{"formula": "ZrMnSi", "sg": "Pnma", "xc": "r²SCAN", "V/N [Å³ per atom]": 16.2}
{"formula": "AsBiSe2Te", "sg": "R3m", "xc": "HSE06", "calculated E_gap [eV]": 0.69}
{"formula": "orthorhombic FeO3Y", "sg": "Pnma", "xc": "HSE06", "largest atomic magnetic moment [μB]": 3.98, "μ_0M_s [T]": 0.00, "energetic preference for ferromagnetism over the lowest-lying alternative ordering [meV per magnetic atom]": -189, "measured": "saturation magnetisation = 0.0106 T (orthoferrite, weak net moment of canted antiferromagnet)"}
{"formula": "Li2Mo9O24Sn2Y2", "sg": "R3m", "xc": "r2SCAN+rVV10", "B_0 [GPa]": 86}
{"formula": "BaHfO6W", "sg": "P212121", "xc": "r²SCAN", "calculated direct gap E_g^dir [eV]": 4.19}
{"formula": "CoMgO3", "sg": "P-1", "xc": "r2SCAN+U", "magnetic moment [μB per atom]": 0.00}
{"formula": "C2Hf3Pt", "sg": "P21/m", "xc": "r²SCAN", "crystal density [g cm⁻³]": 14.33, "cohesive energy [eV atom⁻¹]": 7.70, "D(E_F) [per eV per atom]": 0.311}
{"formula": "Cs2InS4Tl", "sg": "C2", "xc": "HSE06", "magnetic moment [μB per atom]": 0.00}
{"formula": "Fe2LiO3", "sg": "Pnna", "xc": "r2SCAN+U", "magnetic moment [μB per atom]": 0.00}
{"formula": "CuIrO3", "sg": "P2/m", "xc": "r²SCAN", "V/N [Å³ per atom]": 10.9}
{"formula": "AlCuMgTe3", "sg": "C2221", "xc": "r2SCAN+rVV10", "formation enthalpy [eV atom⁻¹]": -0.59}
{"formula": "HfFeGaH", "sg": "P4/nmm", "case": "(102) surface", "xc": "PBEsol", "E_vac − E_F [eV]": 4.19}
{"formula": "BrHOSn", "sg": "P212121", "xc": "r2SCAN+rVV10", "magnetic moment [μB per atom]": 0.00}
{"formula": "C5H5N3S3", "sg": "C2/c", "case": "(20-3) surface", "xc": "r2SCAN+rVV10", "specific surface energy [J/m²]": 0.19}
{"formula": "Cs2HgPb", "sg": "Cmcm", "xc": "HSEsol", "calculated direct gap E_g^dir [eV]": 0.63, "calculated E_g^SOC [eV]": 0.70, "crystal density [g cm⁻³]": 6.10, "energy relative to competing phases [meV per atom]": -18}
{"formula": "Au2SnMoS6", "sg": "P1", "xc": "r2SCAN+rVV10", "formation enthalpy [eV atom⁻¹]": -0.43}
{"formula": "InO", "sg": "P63/mmc", "case": "no spin", "xc": "r²SCAN", "crystal density [g cm⁻³]": 6.59, "cohesive energy [eV atom⁻¹]": 4.07, "D(E_F) [per eV per atom]": 0.029}
{"formula": "Ba2Sb2Te3", "sg": "R-3m", "xc": "HSE06 with spin-orbit coupling", "E_g,dir − E_g (HSE06+SOC) [eV]": 0.00, "spin–orbit lowering of the HSE06 gap E_g [eV]": -0.55, "E_g (HSE06, no SOC) [eV]": 0.00}
{"formula": "BiIr2O7", "sg": "Imma", "xc": "r2SCAN+rVV10", "remark": "the magnetic order is undecided", "magnetic moment [μB per atom]": 0.00}
{"formula": "B2K3Nb2O12Os", "sg": "Pmm2", "xc": "r²SCAN", "crystal density [g cm⁻³]": 4.56, "energy relative to competing phases [meV per atom]": 16, "cohesive energy [eV atom⁻¹]": 5.91}
{"formula": "Mo2NiPt3", "sg": "Cm", "xc": "r²SCAN", "formation enthalpy [eV atom⁻¹]": -0.32}
{"formula": "O7RuTi2", "sg": "P21/c", "xc": "r2SCAN+rVV10", "formation enthalpy [eV atom⁻¹]": -2.37}
{"formula": "F6ScY", "sg": "P21/m", "xc": "r²SCAN", "V/N [Å³ per atom]": 11.5}
{"formula": "Cu2HfRuS5", "sg": "Pmn21", "xc": "r2SCAN+rVV10", "crystal density [g cm⁻³]": 6.20, "energy relative to competing phases [meV per atom]": 64, "cohesive energy [eV atom⁻¹]": 4.98, "D(E_F) [per eV per atom]": 0.14}